Calculated properties

| compound | symmetry | theory | remark | energy of mixing from Mg3ZnSe3Te and Mg3ZnS3Te in the Pmm2 structure [meV/atom] |
|---|---|---|---|---|
| Mg6Zn2SeS5Te2 | Fmm2 | B1WC | doubtful: it includes the strain energy of another functional's geometry | 4.849 |